According to DFT (PBE), a neutral Au(Co) center in AuCoAs2 [P-3m1, No. 164] (36-atom simulation cell) has a mean radial displacement of the defect's first coordination shell (positive outward) of 0.165 Å and a largest host-atom relaxation distance of 0.199 Å.
According to DFT (PBE), a neutral V(Ti) center in Ti2NbTa2C5 [C2/m, No. 12] (30-atom simulation cell) has a mean radial displacement of the defect's first coordination shell (positive outward) of 0.064 Å and a largest host-atom relaxation distance of 0.096 Å.
At the PBE+D3(BJ) level, a neutral v(Se) center (next to 3 Ta) in VTaSe4 [P-6m2, No. 187] (24-atom simulation cell) shows a mean radial displacement of the defect's first coordination shell (positive outward) of 0.195 Å and a largest host-atom relaxation distance of 0.366 Å.
According to DFT (PBE), a neutral V(Si) center (next to 2 Si and 2 Sn) in SnGeSi4 [Imm2, No. 44] (30-atom simulation cell) has a mean radial displacement of the defect's first coordination shell (positive outward) of -0.452 Å and a largest host-atom relaxation distance of 1.847 Å.